Simulation summary

SrCu5As3 in Cmcm
functional: r2SCAN
spectral position of the reflectivity minimum: 650 nm
R at the reflectance dip: 34 %

Ba2GdCl7 in P2_1/c
functional: r²SCAN+rVV10
electron DOS mass mde: 38 m0
effective conduction band density of states (300 K): 5.9e+21 cm⁻³
energy separation to the next conduction band of the same spin: 0.00 eV
separation between the spin-up and spin-down conduction band minima: 1.16 eV
hole effective mass: 14 m0
hole DOS mass mdh: 7.8 m0

TlSbB2O6 in Cc
functional: r²SCAN shifted to the HSE06 gap
direct absorption edge (α = 1 μm⁻¹): 4.72 eV
calculated absorption threshold measured from the band-gap energy: 0.16 eV
direct absorption edge (α = 10 μm⁻¹): 5.26 eV
α_direct at λ = 589 nm: 0.00 per μm
ideal solar conversion efficiency of a 0.5 micron thick PV cell without phonon-assisted absorption: 0.0 %

In2PuO6 in P4_2/mnm
functional: r²SCAN+U
E_above_hull: 121 meV per atom
density: 7.83 g cm⁻³